DFT results

Crystal, Symmetry, Method, Remark, Enthalpy of formation [eV/atom]
Hf4NbC4, I4/m, TPSS, doubtful: it includes the strain energy of another functional's geometry, -0.9